Task: estimate the PBEsol on HSE06 geometries result for the Au-C pair (Au_{Si}–C_{Si}) in Si (charge 0, spin 1/2, about Cs symmetry, nucleus: Si with 3 Si at 2.34 to 2.40 Å and 1 Au at 2.47 Å, 3.75 Å from the atom with the most spin, mean of 2 alike) (remark: the isotropic part lacks core polarization).
Answer: ²⁹Si Fermi contact term -23.6 MHz and axial spin-dipolar term b of the ²⁹Si A-tensor (A∥ = a_iso + 2b) -5.82 MHz